First-principles data

DFT (PBEsol) gives InGa$_{2}$Al$_{2}$P$_{5}$ (space group No. 119) a c$_{13}$ of 61.22 GPa, a c$_{33}$ of 122.7 GPa, a c$_{44}$ of 57.61 GPa, a polycrystalline Poisson's ratio ν (Hill average) of 0.268, a hardness (Vickers, empirical estimate) of 6.775 GPa and a v$_{L}$ (polycrystal) of 6.249 km s⁻¹. PET-OMAD-S (machine-learned potential) gives CaCu$_{2}$Zn$_{3}$ (space group No. 191) a lowest Γ-point phonon frequency excluding acoustic modes (imaginary reported as negative) of 96.58 1/cm. DFT (PBEsol) gives LaZrPd$_{2}$Sb$_{2}$ (space group No. 164) an a of 4.557 Å, a c of 7.291 Å, a ρ$_{calc}$ of 8.695 g/cm3 and an average nearest-neighbor distance ⟨d$_{NN}$⟩ of 2.814 Å. hybrid DFT (HSE06) gives Ti6O (space group P-31m) (+2% uniaxial strain along [11-20]) (remark: without LO-TO splitting) a highest optical phonon frequency at Γ of 508 1/cm.